With ωB97M-V/SMD//B3LYP-D4, we obtain for the first transition state in the aqueous cleavage of the Si-Si bond of SiH(SiH3)2-SiH3 (a cluster model of silicon) by HO2⁻ (keeping its O-O bond) (3 further explicit waters, etchant at 1 mol/L, associative path; at this point: Si-O forms) a Si-Si Wiberg bond order (bond to the leaving group) of 0.98, an intrinsic atomic orbital charge on the central Si of 0.12 e, an intrinsic atomic orbital charge on the leaving Si of 0.40 e and a Si-O Wiberg bond order (forming bond) of 0.17.
Calculations on the second transition state in the aqueous oxidation of the Si-Si bond of Si(SiH3)2(OH)-SiH3 (a cluster model of silicon) by HO2⁻ (2 further explicit waters, etchant at 1 mol/L, multistep oxidation; at this point: Si-O forms, Si-Si breaks, O-O breaks and H transfer) with ωB97M-V/SMD//B3LYP-D4 yield a Si-Si Wiberg bond order (bond to the leaving group) of 0.64, an intrinsic atomic orbital charge on the central Si of 0.80 e and an intrinsic atomic orbital charge on the leaving Si of 0.23 e.
With ωB97M-V/SMD//B3LYP-D4, we obtain for the intermediate in the aqueous cleavage of the Si-Si bond of Si(SiH3)2(OH)-SiH3 (a cluster model of silicon) by HF2⁻ (no further explicit waters, etchant at 1 mol/L, associative path; at this point: adduct) a Si-Si Wiberg bond order (bond to the leaving group) of 0.95, an intrinsic atomic orbital charge on the central Si of 0.60 e, an intrinsic atomic orbital charge on the leaving Si of 0.36 e and a Si-F Wiberg bond order (new bond) of 0.40.
With ωB97M-V/SMD//B3LYP-D4, we obtain for the first intermediate in the aqueous cleavage of the Si-Si bond of SiH2(OH)-Si(OH)3 (a cluster model of silicon) by OH⁻ (3 further explicit waters, etchant at 1 mol/L, associative path; at this point: adduct) a Si-Si Wiberg bond order (bond to the leaving group) of 0.85, an intrinsic atomic orbital charge on the central Si of 0.75 e and an intrinsic atomic orbital charge on the leaving Si of 1.49 e.
Calculations on the second transition state in the aqueous oxidation of the Si-Si bond of SiH2(OH)-SiH(SiH3)2 (a cluster model of silicon) by peracetic acid (3 further explicit waters, etchant at 1 mol/L, multistep oxidation; at this point: H transfer) with ωB97M-V/SMD//B3LYP-D4 yield a Si-Si Wiberg bond order (bond to the leaving group) of 0.91, an intrinsic atomic orbital charge on the central Si of 0.93 e and an intrinsic atomic orbital charge on the leaving Si of -0.05 e.
Calculations on the intermediate in the aqueous oxidation of the Si-Si bond of SiH2(OH)-SiH(SiH3)2 (a cluster model of silicon) by HO2⁻ (3 further explicit waters, etchant at 1 mol/L, multistep oxidation; at this point: adduct) with ωB97M-V/SMD//B3LYP-D4 yield a Si-Si Wiberg bond order (bond to the leaving group) of 0.85, an intrinsic atomic orbital charge on the central Si of 0.97 e and an intrinsic atomic orbital charge on the leaving Si of -0.07 e.
Calculations on the second transition state in the aqueous cleavage of the Si-Si bond of SiH(OSiH3)(SiH3)-SiH3 (a cluster model of silicon's native oxide) by OH⁻ (3 further explicit waters, etchant at 1 mol/L, associative path; at this point: Si-Si breaks) with ωB97M-V/SMD//B3LYP-D4 yield a Si-Si Wiberg bond order (bond to the leaving group) of 0.15, an intrinsic atomic orbital charge on the central Si of 1.15 e and an intrinsic atomic orbital charge on the leaving Si of -0.27 e.
With ωB97M-V/SMD//B3LYP-D4, we obtain for the second transition state in the aqueous cleavage of the Si-Si bond of Si(OH)F-Si on an edge of a ten-atom cage cut from silicon and capped with H, as on a (100) face (a cluster model of silicon) by HF (3 further explicit waters, etchant at 1 mol/L, associative path; at this point: Si-Si breaks) a Si-Si Wiberg bond order (bond to the leaving group) of 0.14, an intrinsic atomic orbital charge on the central Si of 1.60 e and an intrinsic atomic orbital charge on the leaving Si of -0.42 e.